DFT results

compound & space group & case & functional & remark & result \\
\hline
indium zinc oxide (amorphous, 1 In per 5 Zn) & - & O atom (of a hydroxyl; neighbours Zn at 2.04 Å (which has 4 O), Zn at 2.13 Å (4 O), Zn at 2.17 Å (5 O); H at 0.975 Å; 0.97 Å from the defect) at interstitial H (charge +1; as a hydroxyl; nearest metals Zn at 2.4 Å, Zn at 2.4 Å, Zn at 2.5 Å, Zn at 2.8 Å and Zn at 2.8 Å) & LAK on r²SCAN geometries & such values missed their lab check; a learned potential made the glass & ¹⁷O quadrupolar coupling constant C_Q -6.10 MHz; electric field gradient asymmetry parameter 0.33 \\
Ni & Fm-3m & S migration by the interstitial mechanism, ferromagnetic & r²SCAN + harmonic transition-state theory on rescaled RPBE geometries and vibrations & not checked against measurements; this functional tends to overestimate metals' moments; most of the impurity would be trapped at vacancies, so a measured diffusivity would be lower & log₁₀[D(100 °C)/(m² s⁻¹)] -19.8; log₁₀[D(400 °C)/(m² s⁻¹)] -13.4; log₁₀[D(800 °C)/(m² s⁻¹)] -10.3; diffusion Ea (local Arrhenius slope, 400 °C) 1.07 eV; log10 of the diffusion pre-exponential factor D0 (m²/s) at 400 °C -5.3 \\
Ru(0001) with 1 ML of H in fcc sites & - & C atom (in C8H22N2Si; bonded to N and 3 C; C-N 1.48 Å, C-C 1.53 Å) of reacted SiH2(NHtBu)2 (turned into C8H23N2Si (with H from the slab, on Ru)), adsorbed at a surface density of 0.63 × 10¹⁴ per cm² & PBEsol ΔSCF on r²SCAN+rVV10 geometries & not checked against measurements; other products may be lower; the hole is probably overscreened in this small cell; a charge-transfer final state, so the main line may lie higher & core-level C 1s binding-energy shift (relative to C bonded to N and 3 C in gaseous SiH2(NHtBu)2, after adding the adsorbate-free surface's work function) 0.18 eV \\
Ni adatom on Rh(111) & - & - & r²SCAN+rVV10 & this method missed its lab check on barriers; the slab's magnetism may be an artefact & lowest hopping diffusion barrier 0.187 eV \\
4H-SiC & - & Cl–H defect pair (Cl_{C}–H_{i}), hexagonal C site, spin moment 1 μB in charge state +1 and 0 μB in charge state 0, metastable in charge state +1 & HSE06 & - & trap level Et − Ev (1+/0) 2.54 eV; donor ionization energy (1+/0) 0.60 eV \\
interstitial oxygen at the (101) twin boundary in NiSi (MnP structure type) & - & A = 1.01 nm² per solute & r2SCAN & not checked against measurements; the fracture surfaces are metastable & solute-induced change in the work of separation per solute atom in the Rice-Wang model, solute staying where cleavage leaves it (negative = embrittling) -0.28 eV; work of separation with solute minus that without, per area (solute not moved to another surface site after cleavage) -0.04 J/m2; free-surface segregation energy from its most stable form, which pushes one Ni off its site into an interstice, in bulk NiSi (negative if bound) (solute left where the cleavage finds it) -2.21 eV \\
Si(100)-(2×1), with one OH and one H on each dimer, and every OH on the same side of the row & - & C atom (in a molecule with no bond to the surface; bonded to O and 2 C) of intact adsorbed acetone, coverage 0.85 per nm² & r²SCAN on r²SCAN+rVV10 geometries & the surface is metastable, as it has a lower form; at best metastable, as a reacted form is lower; less sure, as electrons probably drifted into a level that the hole pulls down; a charge-transfer final state, so the main line may lie higher & q_Bader(C) with the core hole (hole charge included) -0.16 e; adsorbate Bader electron gain in the core-hole state (overstates charge transfer) 0.71 \\
bare amorphous Al2O3 & - & O atom (in C2H3O2; bonded to C, and to Al of the surface) of reacted acetic acid (split into C2H3O2 (on Al) and H (on O)), coverage 0.90 per nm² & PBEsol ΔSCF on r²SCAN+rVV10 geometries & not checked against measurements; one small patch, and a learned potential made the glass; other products may be lower & chemical shift ΔEb of the oxygen 1s binding energy relative to oxygen bonded to carbon in AcOH vapour -0.19 eV \\
alpha-quartz SiO2 & P3221 & F on O's site next to interstitial H, net spin 1 μB at charge -1 and 0 μB at charge -2 & DD-r²SCAN + one-dimensional multiphonon theory with HSE06 coupling & it has rearranged away from the named sites; one charge is never the lowest (negative U); the pair isn't bound at some charges; one vibration describes it poorly; the repulsion is overstated; such values missed their lab check badly, and real capture can be far faster & direct nonradiative multiphonon electron capture cross section at T = 300 K, initial charge state -1 1.3e-18 cm² \\
Si–O bond cleavage in water of the SiON model cluster Si(NH2)(OH)2–OSiH3 by OH⁻ accompanied by N(CH3)4⁺ & - & associative mechanism, 3 additional explicit waters, preformed etchant complex at 1 mol/L & ωB97M-V/SMD//B3LYP-D4 & this method missed its lab check & G(reactant complex) − G(separated reactants) at 25 °C -14.5 kJ mol⁻¹; free energy of the Si–O bond-forming transition state TS1 relative to the isolated reactants at 25 °C 36.1 kJ mol⁻¹; free energy of intermediate 1 (adduct) at 25 °C with respect to the separated reactants 2.8 kJ mol⁻¹; ΔG(separated reactants → TS2) at 25 °C (H transfer) 16.2 kJ mol⁻¹; Gibbs free energy of the second intermediate (adduct) relative to the separated reactants at 25 °C -3.6 kJ mol⁻¹; ΔG(INT3, adduct) vs. separated reactants at 25 °C -14.1 kJ mol⁻¹ \\
gallium zinc oxide (amorphous, 1 Ga per 5 Zn) & - & O atom (bonded to 4 Zn; 3.70 Å from the defect) at an O vacancy holding one H (charge +1; as H on metal; the missing O was bonded to 1 Ga and 2 Zn; nearest metals Zn at 1.7 Å, Zn at 1.8 Å, Ga at 2.9 Å, Zn at 3.0 Å and Zn at 3.5 Å) & r2SCAN & not checked against measurements; a learned potential made the glass; without the cell's charged background, about 0.2 eV higher per unit of positive charge; with the core hole its sign may differ & O 1s binding energy shift in the initial-state approximation, relative to the O mean in the pristine film 0.19 eV; defect-induced initial-state shift in the O 1s binding energy of the same atom -0.15 eV \\
InP & - & Se–vacancy defect pair (Se_{P}–Vac_{In}), charge -1, spin 1/2, about Cs symmetry, nucleus: P with 4 In at 2.56 to 2.57 Å, 4.05 Å from the atom with the most spin & DD-PBE0 on HSE06 geometries & the isotropic part lacks core polarization & ³¹P Fermi contact hyperfine constant 26.0 MHz; dipolar ³¹P hyperfine coupling T (A∥ = A_iso + 2T) 15.4 MHz \\